## α-In2Se3-structured AlGaSe2Te monolayer ordered Se-Al-Te-Ga-Se from its bottom face, reversed form, fourfold metal above, in the cell of the polar form with fourfold metal below
r2SCAN results
remark: not checked against measurements; the polar form is unstable
valence band maximum relative to the vacuum above: -4.416 eV
conduction band minimum relative to the vacuum above: -4.034 eV

## rutile germanium dioxide, Al-vacancy pair (AlGe–VO), charge 0, spin 1/2, about C2v symmetry, nucleus: O with 3 Ge at 1.87 to 1.91 Å, 1.88 Å from the atom with the most spin, mean of 2 alike
HSE06 results
remark: this charge is never the stable one
isotropic ¹⁷O hyperfine coupling a: -24.6 MHz
axial ¹⁷O hyperfine coupling b (A∥ = a + 2b): -4.12 MHz
quadrupole coupling eQVzz/h of ¹⁷O: 8.32 MHz
field-gradient asymmetry η: 0.05
net spin on the atom (in its Voronoi cell): 0.026 electrons
net s spin on the atom (in its PAW sphere): 0.003 electrons

## bare NiAl(110), C atom (in a molecule with no bond to the surface; bonded to 3 H and Pt; one of 3 alike) of intact adsorbed Pt(MeCp)Me3, coverage 1.08 per nm²
PBEsol ΔSCF on r2SCAN+rVV10 geometries results
remark: not checked against measurements; the hole is probably overscreened in this small cell; a charge-transfer final state, so the main line may lie higher
core-level C 1s binding-energy shift (relative to C bonded to 3 H and Pt in gaseous Pt(MeCp)Me3, after adding the adsorbate-free surface's work function): -0.46 eV

## bare Al(111), ordered monolayer of the sulfonic acid C4H10O3S (R-SO3H → RSO3* + ½ H2, R = butyl), 3.63 molecules per nm², 1 per cell
rev-vdW-DF2 results
remark: not checked against measurements
work function of the uncoated surface: 4.25 eV

## amorphous oxide with a metal composition of In:Ga:Zn = 10:1:1, O atom (of a hydroxyl; neighbours Zn at 1.93 Å (which has 5 O), In at 2.08 Å (6 O); H at 0.996 Å; 1.0 Å from the defect) at interstitial H (charge +1; as a hydroxyl; nearest metals In at 2.6 Å, In at 2.6 Å, Zn at 2.7 Å, In at 2.8 Å and In at 3.3 Å), broadening = 1 eV, energy calibrated to expt. ZnO peak
LAK with a full core hole on r2SCAN geometries results
remark: such values missed their lab check; a learned potential made the glass
onset of the O K-edge absorption (where the cross-section reaches 0.25 Mb): 532.96 eV
centroid of the O K-edge absorption (over 528 to 548 eV): 539.90 eV
peak energy of the O K-edge absorption (1st of 3 peaks): 535.8 eV
peak energy of the O K-edge absorption (2nd of 3 peaks): 538.7 eV
peak energy of the O K-edge absorption (3rd of 3 peaks): 541.6 eV

## cubic diamond (carbon), Mg-vacancy complex (MgC–VC), charge +1, spin 3/2, about C2h symmetry, nucleus: C with 4 C at 1.53 to 1.54 Å, 2.41 Å from the atom with the most spin, mean of 4 alike
DD-PBE0 on HSE06 geometries results
remark: a state with opposed spins is lower; the ground state is unsure
isotropic ¹³C hyperfine coupling a: 8.27 MHz
axial ¹³C hyperfine coupling b (A∥ = a + 2b): 1.78 MHz
net spin on the atom (in its Voronoi cell): 0.036 electrons

## OH⁻ attack on an Al(OH)2(H2O)-PH2 cluster representing AlP with Al–P bond rupture in aqueous medium, hydrolysis reaction, 3 additional explicit waters, etchant concentration 1 mol/L
DLPNO-CCSD(T)/CBS//B3LYP-D4 plus ωB97M-V/SMD solvation results
remark: this method missed its lab check; in ωB97M-V/SMD it lies below a neighboring minimum, so is no barrier from that side; includes the metal's uptake of water; the metal may hold too few waters
Gibbs energy of the second transition state relative to the separated reactants (H transfer, 25 °C): -60.1 kJ/mol

## Al(CH3O)(CH3)2 at Al-terminated ZrAl3(110) (D0₂₃ phase)
optB88-vdW//rev-vdW-DF2 results
remark: the same calculation in rev-vdW-DF2 missed its lab check on binding energies; some starts fell apart, so it may be short-lived
harmonic free energy of adsorption at 10 Pa (200 °C): -0.48 eV
harmonic free energy of adsorption at 10 Pa (300 °C): -0.18 eV
harmonic free energy of adsorption at 10 Pa (400 °C): 0.11 eV

## 4H-silicon carbide (P6_3mc, No. 186), C-Mg pair (CSi–MgSi), on two quasi-cubic Si lattice sites, total spin moment 1 μB in the -1 charge state and 0 μB in the -2 charge state
HISS results
remark: from an extrapolated curve; such barriers missed their lab check, and real ones can be far lower
classical capture barrier from the configuration-coordinate curves (hole capture at charge -2): 1.36 eV

## the reaction Ir(C2H4)2(acac)* + O* → Ir(CH3C(O)CHC(CH2)O)(C2H4)2* + OH* on Ir(100), acac: acetylacetonate
r2SCAN+rVV10//rev-vdW-DF2 results
remark: this method puts whole depositions too far uphill; a bond is so stretched that an adsorbate may be little more than its pieces
reaction energy (each species adsorbed separately): -1.02 eV

## gaseous TiCl2I, name: dichloroiodotitanium
binary-encounter-Bethe (BEB) theory on G0W0 levels//ωB97X-D3(BJ) results
remark: not checked against measurements
total electron-impact ionization cross section at 10 eV: 0.0152 Å²
total electron-impact ionization cross section at 12 eV: 0.710 Å²
total electron-impact ionization cross section at 15 eV: 3.25 Å²
total electron-impact ionization cross section at 20 eV: 7.20 Å²
total electron-impact ionization cross section at 30 eV: 12.0 Å²
total electron-impact ionization cross section at 50 eV: 15.1 Å²

## diamond cubic Si (Fd-3m), Bi on Si's site next to Te on Si's site, charge 0, spin 1/2, about C3v symmetry, nucleus: Si with 4 Si at 2.35 to 2.36 Å, 5.72 Å from the atom with the most spin, mean of 6 alike
HSE06 results
remark: probably depends on the cell's size; the isotropic part lacks core polarization
isotropic ²⁹Si hyperfine coupling a: -21.5 MHz
axial ²⁹Si hyperfine coupling b (A∥ = a + 2b): -0.32 MHz

## N_O defect near the interface of SiO2 with the polar faces of Al0.25Ga0.75N, interface 2: N-polar Al0.25Ga0.75N (000-1) vs. amorphous SiO2, site 2.1 Å inside the SiO2, bonded to 1 Ga + 1 Si
HSE06 results
remark: one site in one model; this method missed its lab check; includes rebonding
vertical level above valence band of Al0.25Ga0.75N (charge 0 to +1): 0.02 eV
relaxation energy after the vertical transition (charge 0 to +1): 1.62 eV
mass-weighted displacement ΔQ between the charge states (+1/0): 6.0 amu^½ Å

## cubic lanthanum oxide (Ia-3, No. 206), B on the O site (BO)
r2SCAN with HSE06 band edges results
remark: r2SCAN misplaces the host's 4f levels; a charge may not be stable; the host's gap may be too narrow; the carriers probably lie mostly on the host's atoms
transition level above valence band (+3/+2): 3.33 eV
transition level below conduction band (+3/+2): 1.59 eV

## vacuum-separated ZrO2 (001) slab containing 6 cation planes and constructed from the antipolar orthorhombic structure (space group Pbca), 10.1 × 5.3 × 5.1 Å cell setting, bare surfaces, 2 Zr replaced by Gd in the topmost cation layer and 1 O removed from the slab per 53 Å² cell
PBEsol on r2SCAN+rVV10 geometries results
remark: not checked against measurements; includes a lasting rearrangement of the host
solution energy (taking up bixbyite Gd2O3 and giving off monoclinic ZrO2): -0.310 eV per Gd
change on doping in the vacuum-level step (face near the dopants minus far face): -0.07 eV

## Ti diffusion along the coincidence interface of Cu(111) with Ta-terminated WC-type TaN(0001), lattices matched 4:3 by surface cells, in-plane rotation 30°, TaN lattice strained to fit by -0.6% and -0.6%
r2SCAN results
remark: this method missed its lab check; an idealized interface
migration barrier of the pair of substitutional Ti and a vacancy on Cu sites (along [-101]): 0.66 eV
migration barrier of the pair of substitutional Ti and a vacancy on Cu sites (along [1-21]): 0.66 eV